Calculated properties

| Crystal | Symmetry | Method | Result |
|---|---|---|---|
| NH<sub>4</sub>ScF<sub>4</sub> | Pnma | r2SCAN+rVV10 | valence-band density-of-states effective mass 14 m_e; effective density of states in the valence band at room temperature 1.3e+21 per cm³; energy separation between the two highest valence bands 0.00 eV |
| InAlSeS<sub>2</sub> | Cmc2<sub>1</sub> | r2SCAN+rVV10 | valence-band density-of-states effective mass 2.0 m_e; effective density of states in the valence band at room temperature 7e+19 per cm³; energy separation between the two highest valence bands 0.21 eV |
| PaSbS<sub>4</sub> | C2/m | r2SCAN+rVV10 | valence-band density-of-states effective mass 1.7 m_e; effective density of states in the valence band at room temperature 5.7e+19 per cm³; energy separation between the two highest valence bands 0.99 eV |
| strontium hydrogen selenite | P-1 | r2SCAN+rVV10 | valence-band density-of-states effective mass 3.2 m_e; effective density of states in the valence band at room temperature 1.5e+20 per cm³; energy separation between the two highest valence bands 0.13 eV |
| YCuGeSe3 | Cmcm | r²SCAN | valence-band density-of-states effective mass 2.0 m_e; effective density of states in the valence band at room temperature 6.9e+19 per cm³; energy separation between the two highest valence bands 0.21 eV |
| Bi<sub>4</sub>O<sub>4</sub>I<sub>3</sub>Cl | Amm2 | r2SCAN+rVV10 | valence-band density-of-states effective mass 2.8 m_e; effective density of states in the valence band at room temperature 1.2e+20 per cm³; energy separation between the two highest valence bands 0.12 eV |
| AgNbO(SeO<sub>3</sub>)<sub>2</sub> | Cmcm | r2SCAN+rVV10 | valence-band density-of-states effective mass 8.9 m_e; effective density of states in the valence band at room temperature 6.7e+20 per cm³; energy separation between the two highest valence bands 0.00 eV |
| C<sub>4</sub>H<sub>6</sub>CdO<sub>6</sub> | P-1 | r2SCAN+rVV10 | valence-band density-of-states effective mass 10 m_e; effective density of states in the valence band at room temperature 8.1e+20 per cm³; energy separation between the two highest valence bands 0.02 eV |
| LaSbS<sub>2</sub>Br<sub>2</sub> | P2<sub>1</sub>/c | r2SCAN+rVV10 | valence-band density-of-states effective mass 4.1 m_e; effective density of states in the valence band at room temperature 2.1e+20 per cm³; energy separation between the two highest valence bands 0.00 eV |
| Cd<sub>2</sub>I<sub>3</sub>Br | Pmm2 | r2SCAN+rVV10 | valence-band density-of-states effective mass 2.8 m_e; effective density of states in the valence band at room temperature 1.2e+20 per cm³; energy separation between the two highest valence bands 0.03 eV |
| CdC<sub>12</sub>N<sub>2</sub>H<sub>10</sub>Br<sub>2</sub> | P-1 | r2SCAN+rVV10 | valence-band density-of-states effective mass 4.3 m_e; effective density of states in the valence band at room temperature 2.2e+20 per cm³; energy separation between the two highest valence bands 0.00 eV |
| CoPdCl<sub>4</sub> (cobalt palladium chloride) | C2/c | r2SCAN+U+rVV10 | valence-band density-of-states effective mass 10 m_e; effective density of states in the valence band at room temperature 8.1e+20 per cm³; splitting between the top valence band and the next same-spin band 0.02 eV |